Simulation summary

When a free-standing (001) film of 6 cation layers cut from polar orthorhombic (Pca21) HfO2 (polar axis c, 1×2 cell, with 2 × (OH⁻ added on the positive face and H⁺ added on the negative face), doped with 1 Y for Hf and 1 interstitial H per 52 Å² cell, dopants in the outermost cation layer at the polarization's negative face) is calculated with PBEsol on r²SCAN+rVV10 geometries (remark: the same calculation in r2SCAN+rVV10 missed its lab check; includes a lasting rearrangement of the host with the dopants in the middle), the segregation energy from the film's middle (negative if favorable) is -1.578 eV per Y.
We ran one-shot HSE06 on r²SCAN+rVV10 orbitals and geometries on a free-standing (101) film of 6 cation layers cut from tetragonal (P42/nmc) ZrO2 (indexed on a 3.6 × 3.6 × 5.2 Å cell, bare, doped with 2 Y for Zr and 1 O vacancy per 45 Å² cell, dopants in the outermost cation layer) (remark: the same calculation in r2SCAN+rVV10 missed its lab check; the doped film is only metastable with the dopants in the middle) and found that its segregation energy from the film's middle (negative if favorable) is -0.528 eV per Y.
When a freestanding Hf0.5Zr0.5O2 membrane with (001) faces and 6 cation layers, derived from the polar oIII polymorph (Pca2_1) (polar axis c, Hf and Zr in alternate planes, 1×2 cell, with 2 × (OH⁻ added on the positive face and H⁺ added on the negative face), doped with 2 Y for Hf and 1 O vacancy per 53 Å² cell, dopants in the outermost cation layer at the polarization's negative face) is calculated with PBEsol on r²SCAN+rVV10 geometries (remark: the same calculation in r2SCAN+rVV10 missed its lab check; the doped film is only metastable with the dopants in the middle; includes a lasting rearrangement of the host with the dopants in the middle), the segregation energy from the film's middle (negative if favorable) is -0.332 eV per Y.
When an unsupported 8-cation-layer slab model of the (01-12) surface of α-Al2O3 (corundum, R-3c) (indexed on a 4.8 × 4.8 × 13.0 Å cell, 2×2 cell, bare, doped with 1 Y for Al per 97 Å² cell, dopants in the outermost cation layer) is calculated with LDA on r²SCAN+rVV10 geometries (remark: the same calculation in r2SCAN+rVV10 missed its lab check), the segregation energy from the film's middle (negative if favorable) is -2.213 eV per Y.